| Compound | Space group | Case | Method | Remark | Highest phonon wavenumber at q = 0 (without LO–TO splitting) [cm⁻¹] |
|---|---|---|---|---|---|
| SnSiGe | Cm | +1.6% biaxial strain in the (100) plane | SevenNet-l3i5 (machine-learned potential) | without LO-TO splitting | 344 |
| GaSbSe2Te | R3m | - | SevenNet-0+D3(BJ) (machine-learned potential) | without LO-TO splitting | 193 |
| InGaTe2 | I4/mcm | +2.4% [001] uniaxial strain, lateral dimensions fixed | DFT-PBEsol | without LO-TO splitting | 214 |
| In3P2As | P63mc | - | GFN1-xTB (tight binding) | without LO-TO splitting | 349 |
| B5P2As2Sb | Imm2 | - | DFT-PBEsol | without LO-TO splitting | 745 |
| Cd3In | Pm-3m | - | PET-OMat-S (machine-learned potential) | without LO-TO splitting | 106 |
| NaBaCeAsO6 | F-43m | - | MACE-MPA-0 (machine-learned potential) | without LO-TO splitting | 694 |
| B2 CoFe | - | external pressure of 4.5 GPa | DFT-PBEsol | without LO-TO splitting | 265 |
| ScSbSeTe2 | - | 2D slab, strained +4% along both in-plane axes | DFT (LDA) | without LO-TO splitting | 234 |
| Pt2MnGa | Fm-3m | - | PET-OMat-S (machine-learned potential) | without LO-TO splitting | 200 |
| ZrSi5C4Ge2 | Pmm2 | - | GFN1-xTB (tight binding) | doubtful: it relaxed to a cell whose proportions differ from the given one's by over 8%; without LO-TO splitting | 799 |
| TiNbSe4 | Cmmm | - | MACE-MPA-0 (machine-learned potential) | without LO-TO splitting | 245 |